Computed values

r2SCAN on r2SCAN+rVV10 geometries run on bare Cu(111), C atom (bonded to 3 H and Al) of intact adsorbed AlMe, coverage 1.14 per nm² finished: Bader charge of C (ground state) = -0.73 e
r2SCAN run on 4H-SiC in P63mc, Be on Si's site next to F on C's site, 4H polytype, charge -1, on the C site with 4 Si at 1.89 Å and the Si site with 4 C at 1.89 to 1.90 Å finished: Bader charge of C (mean over 2 atoms 3.1 Å from the defect's centre) = -2.75 e, Bader charge of Si (mean over 2 atoms 3.5 Å from the defect's centre) = 2.73 e, Bader charge of Si (mean over 2 atoms 3.7 Å from the defect's centre) = 2.73 e
r2SCAN on r2SCAN+rVV10 geometries run on hydroxylated α-Al2O3 (0001) facet with bridge-bonded OH at a surface concentration of 15.3/nm², C atom (in C4H10AlO; bonded to 2 H, O and C) of the adsorbed product of the step O-AlEt2* + H2O2 → O-AlEt(OEt)* + H2O (earlier: AlEt3 monomer binds at O-H and loses Et as C2H6), adsorbed at a surface density of 0.73 × 10¹⁴ per cm² (remark: the product may have lower forms) finished: Bader charge of C (ground state) = 0.58 e, Bader charge of C (with the core hole, counting its charge) = -0.53 e, adsorbate's gain of Bader electrons with the core hole (which overstates the charge transfer) = 0.09
r2SCAN on r2SCAN+rVV10 geometries run on bare Co(0001) slab, C atom (bonded to 2 H, C and Al; C-C 1.53 Å, C-Al 1.98 Å) of intact adsorbed AlEt3, adsorbed at a surface density of 1.19 × 10¹⁴ per cm² (remark: partly dissociated, with a bond stretched by over 18%; at best metastable, as a reacted form is lower) finished: Bader charge of C (ground state) = -0.65 e, Bader charge of C (with the core hole, counting its charge) = -1.30 e, adsorbate's gain of Bader electrons with the core hole (which overstates the charge transfer) = 0.58
r2SCAN on r2SCAN+rVV10 geometries run on clean monoclinic HfO2(-111) slab, C atom (bonded to 3 H and N; C-N 1.44 Å; one of 7 alike) of intact adsorbed Sn(NMe2)4, adsorbed at a surface density of 0.76 × 10¹⁴ per cm² finished: Bader charge of C (ground state) = 0.45 e, Bader charge of C (with the core hole, counting its charge) = -0.71 e, adsorbate's gain of Bader electrons with the core hole (which overstates the charge transfer) = 0.12, range of the initial-state C 1s shifts over the like atoms (highest less lowest) = 0.42 eV
r2SCAN on r2SCAN+rVV10 geometries run on Ir(111) surface with a 1/4 ML (2×2) oxygen overlayer in fcc hollow sites, C atom (bonded to 3 H and C; one of 2 alike) of intact adsorbed HNEt2, adsorbed at a surface density of 0.98 × 10¹⁴ per cm² finished: Bader charge of C (ground state) = 0.04 e, Bader charge of C (with the core hole, counting its charge) = -1.10 e, adsorbate's gain of Bader electrons with the core hole (which overstates the charge transfer) = 0.29, range of the initial-state C 1s shifts over the like atoms (highest less lowest) = 0.27 eV
r2SCAN on r2SCAN+rVV10 geometries run on Mo(110) with half a monolayer of O adsorbed at three-fold hollows in a (2×1) pattern, C atom (in C4H9O; bonded to O and 3 C) of reacted Hf(OtBu)4 (split into C12H27HfO3 (on O) and C4H9O (on Mo)), adsorbed at a surface density of 0.55 × 10¹⁴ per cm² (remark: other products may be lower) finished: Bader charge of C (ground state) = 0.49 e, Bader charge of C (with the core hole, counting its charge) = -0.59 e, adsorbate's gain of Bader electrons with the core hole (which overstates the charge transfer) = 0.44
r2SCAN on r2SCAN+rVV10 geometries run on bare W(110) slab, C atom (in C2H6Al; bonded to 3 H and Al) of the adsorbed product of the step AlHMe2 → AlMe2* + H*, adsorbed at a surface density of 0.88 × 10¹⁴ per cm² (remark: the product may have lower forms) finished: Bader charge of C (ground state) = -0.71 e, Bader charge of C (with the core hole, counting its charge) = -1.35 e, adsorbate's gain of Bader electrons with the core hole (which overstates the charge transfer) = 0.68
r2SCAN on r2SCAN+rVV10 geometries run on low-cristobalite SiO2 (101) facet terminated by single silanols at 4.9/nm², C atom (in C6H17N3Zr; bonded to 2 H and N) of the adsorbed product of the step O-Zr(NMe2)3* + H → O-Zr(NMe2)2(NMeCH2)* + H2 (earlier: Zr(NMe2)4 binds at O-H and loses NMe2 as HNMe2), adsorbed at a surface density of 0.61 × 10¹⁴ per cm² (remark: the product may have lower forms) finished: Bader charge of C (ground state) = 0.42 e, Bader charge of C (with the core hole, counting its charge) = -0.62 e, local spin moment of C (ground state) = 0.33 μB, local spin moment of C (with the core hole) = 0.25 μB, adsorbate's gain of Bader electrons with the core hole (which overstates the charge transfer) = 0.11
r2SCAN on r2SCAN+rVV10 geometries run on amorphous Ta2O5 with 4.7 OH per nm², C atom (bonded to H and 2 C; one of 3 alike) of intact adsorbed pyridine, coverage 0.79 per nm² (remark: one small patch, and a learned potential made the glass; the surface is metastable, as it has a lower form) finished: Bader charge of C (ground state) = 0.04 e, Bader charge of C (with the core hole, counting its charge) = -1.23 e, adsorbate's gain of Bader electrons with the core hole (which overstates the charge transfer) = 0.12, range of the initial-state C 1s shifts over the like atoms (highest less lowest) = 0.40 eV
r2SCAN on r2SCAN+rVV10 geometries run on Si(111), with one Cl on each top Si atom, C atom (in CF2; bonded to 2 F, and to Cl and Si of the surface) of reacted CF2 (turned into CClF2 (with Cl from the slab, on Si)), coverage 0.87 per nm² (remark: other products may be lower) finished: Bader charge of C (ground state) = 0.81 e, Bader charge of C (with the core hole, counting its charge) = 0.24 e, adsorbate's gain of Bader electrons with the core hole (which overstates the charge transfer) = 0.79
r2SCAN on r2SCAN+rVV10 geometries run on hydroxylated β-Ga2O3(010) surface with 5.8 terminal and 5.8 bridging OH groups per nm², C atom (in C2H6GaO; bonded to 3 H and Ga) of the adsorbed product of the step O-GaMe2* + N2O → O-GaMe(OMe)* + N2 (earlier: GaMe3 binds at O-H and loses Me as CH4), adsorbed at a surface density of 0.73 × 10¹⁴ per cm² (remark: the product may have lower forms) finished: Bader charge of C (ground state) = -0.43 e, Bader charge of C (with the core hole, counting its charge) = -1.23 e, adsorbate's gain of Bader electrons with the core hole (which overstates the charge transfer) = 0.19
r2SCAN on r2SCAN+rVV10 geometries run on hydroxylated anatase TiO2(001) slab with 4.7 terminally bound OH per nm² of surface, C atom (in C3H6O; bonded to O and 2 C, and to O of the surface) of reacted acetone (turned into C3H7O2 (with OH from the slab, on Ti)), adsorbed at a surface density of 0.78 × 10¹⁴ per cm² (remark: the real surface's full reconstruction is left out; other products may be lower) finished: Bader charge of C (ground state) = 0.98 e, Bader charge of C (with the core hole, counting its charge) = -0.08 e, adsorbate's gain of Bader electrons with the core hole (which overstates the charge transfer) = 0.68
r2SCAN on r2SCAN+rVV10 geometries run on ZrO2(-111) (monoclinic, hydroxylated, bridging OH at 4.5 nm⁻²), C atom (bonded to H, C and 2 Co) of intact adsorbed dicobalt hexacarbonyl tert-butylacetylene, adsorbed at a surface density of 0.75 × 10¹⁴ per cm² (remark: at best metastable, as a reacted form is lower) finished: Bader charge of C (ground state) = -0.26 e
r2SCAN on r2SCAN+rVV10 geometries run on bare, unpassivated (10-10) AlN, C atom (bonded to 3 H and C; one of 3 alike) of intact adsorbed GaEt3, adsorbed at a surface density of 1.08 × 10¹⁴ per cm² (remark: at best metastable, as a reacted form is lower) finished: Bader charge of C (ground state) = -0.01 e, Bader charge of C (with the core hole, counting its charge) = -1.07 e, adsorbate's gain of Bader electrons with the core hole (which overstates the charge transfer) = 0.15, range of the initial-state C 1s shifts over the like atoms (highest less lowest) = 0.31 eV